{"compound": "low-density a-InGaZnO₄ model with ρ = 4.75 g·cm⁻³", "system": "O atom (bonded to 1 In and 3 Zn; 3.53 Å from the defect) at an O vacancy holding one H (charge +1; as H on metal; the missing O was bonded to 2 In, 1 Ga and 1 Zn; nearest metals Zn at 2.1 Å, Ga at 2.2 Å, In at 2.6 Å, In at 2.7 Å and Ga at 3.3 Å)", "method": "HSE06 on r2SCAN geometries", "remark": "such values missed their lab check; a learned potential made the glass", "¹⁷O quadrupole coupling constant (C_Q) [MHz]": -1.69}